Simulation summary

1. (100)-oriented orthorhombic HfTiN surface (space group Cmmm), 10.4 Å film: DFT (PBEsol) workfunction 3.6 eV
2. (100)-oriented orthorhombic PtPdSi2 surface (space group Pmn2_1), 7.1 Å film: rev-vdW-DF2 workfunction 5.0 eV
3. orthorhombic LiAg3Pd2H4 (space group Amm2): PET-MAD-S 1.6 (machine-learned potential) E_form -0.1 eV per atom
4. (100)-oriented tetragonal BiSi2NbO8 surface (space group I-4m2), 10.3 Å film: DFT (PBE) γ_surf 0.4 J/m²
5. ScCu2AlO4 (space group C2/m), neutral Sc-on-Al antisite, 32-atom cell, from the pure elements: DFT (PBE) (remark: doubtful: it includes the strain energy of another functional's geometry) ΔE_f -1.2 eV
6. ZrTiO4 (space group I41/a): DFT (PBEsol) average high-frequency dielectric constant 6.093, isotropically averaged refractive index n(λ → ∞) 2.468, refractive index difference n_e − n_o -0.197; vs experimental value: ZrTiO4 (Pbcn): refractive index = 2.2 (film, at 500 nm)
7. rhombohedral Ga2Al2As3Sb (space group R3m), neutral As vacancy (V_As) (next to 4 Al), 32-atom cell, from the pure elements: DFT (PBEsol) ΔE_f 3.5 eV
8. cubic BaSrTiSnO6 (space group F-43m), K incorporated on the Ba sublattice (K_Ba), 1 in 4: DFT (PBE) (remark: doubtful: it includes the strain energy of another functional's geometry) substitutional energy 4.1 eV
9. InGaAlAs3, (010) thin film, about 10 Å thick ({100} on the underlying tetragonal axes): DFT (r2SCAN) electron affinity 4.1 eV
10. Cu2SO4 (space group Fddd): vdW-DF2 volume per atom 14 Å^3/atom
11. hexagonal NbSe2 (space group P6_3/mmc), two-dimensional structure, 1 layer: r²SCAN+D3(BJ)-ATM energy of cleavage 0.3 J/m²
12. monoclinic Zr5Al2C3 (space group C2/m), Ti incorporated on the Zr sublattice (Ti_Zr) (site 3 of 3), 1 in 15: DFT (r2SCAN) density of states N(E) averaged over approximately E_F ± 0.4 eV 0.311 states/eV per atom
13. monoclinic TiSn2S6 (space group C2/m), two-dimensional structure, 1 layer: DFT-LDA IP 6.5 eV
14. rhombohedral RuCuAl4 (space group R-3m), neutral antisite Cu on the Ru sublattice (Cu_Ru), 24-atom cell, from the pure elements: DFT (r2SCAN) (remark: doubtful: it includes the strain energy of another functional's geometry) ΔE_f 0.5 eV
15. (010)-oriented orthorhombic Ag2S surface (space group Cmcm), 14.8 Å film: PBE+D3(BJ) IP 5.5 eV
16. (11-20)-oriented rhombohedral GaVC2 surface (space group R3m), 9.9 Å film: DFT (PBEsol) γ_surf 2.0 J/m²